DFT results

Crystal & Symmetry & Case & Method & Result \\
\hline
monoclinic Ba$_{2}$SrWS$_{6}$ & #12 & - & PET-MAD-S 1.6 (machine-learned potential) & V/N 26.7 Å³/atom \\
orthorhombic RbKMgSnTe$_{4}$ & #23 & - & LDA & V/N 32.5 Å³/atom \\
Ag4Hf2Se5S & Pm & - & PET-OMat-S (machine-learned potential) & min. optical phonon freq. at Γ (imag. as negative) 11.88 1/cm \\
monoclinic HfAu$_{4}$Cd & #12 & on the lattice of HfAu4Zn & MACE-MPA-0 (machine-learned potential) & B$_{0}$ 176 GPa \\